Computed values

CuNiSr$_{2}$ in P6$_{3}$/mmc, (10$\bar{1}$0) surface plane, 10.8-Å-thick slab; PBEsol; surface energy 0.84 J/m²
BiCl$_{6}$Y in C2, S substituting for Cl (site 2 of 3), 1 in every 24 substituted; DD-r2SCANH; calculated gap between filled and empty levels 3.495 eV; net spin moment of the cell 1 μB; largest spin moment on one atom 0.776 μB
Ge$_{3}$Mg$_{4}$O$_{16}$Sn$_{3}$ in P3m1, neutral vacancy on the O sublattice (next to 2 Ge and 1 Mg), 26-atom cell, μ$_{i}$ = μ$_{i}$(pure element); r2SCAN+D3(BJ)-ATM; formation energy 4.55 eV
As$_{2}$Sc$_{3}$Te in I4/mmm, neutral antisite Te on the As sublattice, 30-atom cell, μ$_{i}$ = μ$_{i}$(pure element); PBEsol; formation energy 0.23 eV
IrSn2 in Fm-3m, Ti substituting for Sn, 1 in 16; LDA (remark: doubtful: it includes the strain energy of another functional's geometry); substitution energy -1.09 eV
Li2Ti6O13 in C2/m, In substituting for Ti (site 2 of 3), 1 in 12; r2SCAN; substitution energy 7.21 eV
Cu4P4As3N5 in P1; PBEsol; volume 13.5 Å³ per atom
MgGa2 in I4/mmm, (110) surface, 8.6 Å film; PBEsol+D3(BJ); work function 3.85 eV
AgSn4Se5 in I4/m, (110) surface, 13.0 Å film; HSE06; work function 4.73 eV
IrNi$_{5}$ in P$\bar{6}$2m; PBEsol; volume 11.1 Å³ per atom
InAuZrTe3 in Cmcm, (010) surface, 22.4 Å film; r2SCAN; surface energy 0.10 J/m²
AgInIrMg in F$\bar{4}$3m, neutral vacancy on the Ir sublattice, 32-site supercell; r2SCAN+SOC; density of states within about 0.4 eV of the Fermi level 0.355 states/eV per atom
AuC$_{2}$SiV$_{4}$ in P$\bar{6}$m2, neutral antisite Si on the Au sublattice, 32-atom cell, μ$_{i}$ = μ$_{i}$(pure element); r2SCAN; formation energy -0.11 eV
AgMn$_{3}$N in P$\bar{4}$m2, neutral antisite N on the Ag sublattice, 30-atom cell, μ$_{i}$ = μ$_{i}$(pure element); PET-OMat-S (machine-learned potential) (remark: doubtful); formation energy 0.76 eV
C$_{2}$NTe$_{3}$Y$_{6}$, film, in (010) orientation,, ~11 Å thick ({11-20} of the parent hexagonal lattice); r2SCAN; work function 3.13 eV
O$_{2}$SnZn in P$\bar{1}$, neutral Sn self-interstitial, 32-site supercell; HSE06; calculated widest gap near the Fermi level 0.637 eV; calculated gap between filled and empty levels 0.637 eV